formula, system, theory, remark, 2D density of Zr(film)···Ti(electrode) close contacts [per nm²], "minimum d(Zr–Ti) across the interface (film Zr, electrode Ti) [Å]", average contact length d_avg from zirconium in the film to titanium in the electrode [Å]
polar Pca2_1 Hf0.5Zr0.5O2(001) slab between the N faces of two TiN(111) electrodes shorted together, "4 cation planes thick, ordered alloy, rock-salt TiN strained to fit the film, abrupt single-domain model, polarization counted from cubic fluorite, polarity named as it started, at the interface that the polarization points away from", r2SCAN+rVV10, "not checked against measurements; the film didn't stay uniform, so its phase and any polarization are only the starting ones; an electrode reconstructed; the film reconstructed here", 6.3, 3.31, 3.69